DFT results

- KNaCa2Cl2Br4 (Amm2): PET-OMat-S (machine-learned potential) aggregate shear-wave velocity V_S 1.465 km/s, Debye temperature Θ_D from the average sound velocity 156.4 K
- Li3PSe3S (Cm): DFT (PBEsol) aggregate shear-wave velocity V_S 1.741 km/s, Debye temperature Θ_D from the average sound velocity 209.7 K
- Al2ScRhS6 (R-3, rhombohedral): vdW-DF2 aggregate shear-wave velocity V_S 3.509 km/s, Debye temperature Θ_D from the average sound velocity 427.2 K
- GaTaO4 (Cmmm): DFT (LDA) aggregate shear-wave velocity V_S 3.590 km/s, Debye temperature Θ_D from the average sound velocity 542.8 K
- ordered In0.25Al0.75Sb0.5As0.5 (Amm2, orthorhombic): DFT (PBEsol) aggregate shear-wave velocity V_S 2.584 km/s, Debye temperature Θ_D from the average sound velocity 285.2 K
- KSiH3 (P2_1/m, monoclinic): DFT (PBEsol) aggregate shear-wave velocity V_S 2.451 km/s, Debye temperature Θ_D from the average sound velocity 326.3 K
- Sn3Pb5O12 (P1): DFT (PBEsol) aggregate shear-wave velocity V_S 2.168 km/s, Debye temperature Θ_D from the average sound velocity 293.9 K
- In2CdGeSb3As (Cm, monoclinic): DFT (PBEsol) aggregate shear-wave velocity V_S 1.953 km/s, Debye temperature Θ_D from the average sound velocity 206.5 K
- Al4GeO8 (C2/m, monoclinic): DFT (PBEsol) aggregate shear-wave velocity V_S 5.009 km/s, Debye temperature Θ_D from the average sound velocity 771.0 K
- Ag3AlTi4 (I4/mmm, tetragonal): PET-OMAD-S (machine-learned potential) aggregate shear-wave velocity V_S 2.246 km/s, Debye temperature Θ_D from the average sound velocity 298.4 K
- In2AlGaTe2Se2 (P1): PET-MAD-S 1.6 (machine-learned potential) aggregate shear-wave velocity V_S 1.522 km/s, Debye temperature Θ_D from the average sound velocity 162.0 K
- LuRb3Br4Cl2 (P-1, triclinic): HISS aggregate shear-wave velocity V_S 1.257 km/s, Debye temperature Θ_D from the average sound velocity 124.3 K
- ordered Ba0.5Ca0.5HOAt (Cm, monoclinic): PET-MAD-S 1.6 (machine-learned potential) aggregate shear-wave velocity V_S 1.235 km/s, Debye temperature Θ_D from the average sound velocity 139.0 K
- ordered Sr0.5Ca0.5PbTe0.5SeS0.5 (Pm, monoclinic): PET-OMat-S (machine-learned potential) aggregate shear-wave velocity V_S 2.030 km/s, Debye temperature Θ_D from the average sound velocity 215.3 K
- Al2GaB2N5 (R3m, rhombohedral): DFT (PBEsol) aggregate shear-wave velocity V_S 5.381 km/s, Debye temperature Θ_D from the average sound velocity 864.8 K
- Ba2CaSiO (C2/m): DFT (r2SCAN) aggregate shear-wave velocity V_S 2.457 km/s, Debye temperature Θ_D from the average sound velocity 268.3 K